Computed values

crystal & system & theory & remark & surface reaction energy ΔE, each adsorbate in its own cell [eV] \\
\hline
reaction Ru(C6H6)* + O* → Ru* + cyclo[CH(O)CHCHCHCHCH]* on Ru(0001) & - & optB88-vdW//rev-vdW-DF2 & this method puts whole depositions too far uphill & 1.06 \\
dissociation of adsorbed BH into adsorbed B and H on Mo(110) with 8.0 preadsorbed O atoms per nm² & A = 1.12 nm² & rev-vdW-DF2 & not checked against measurements & 0.06 \\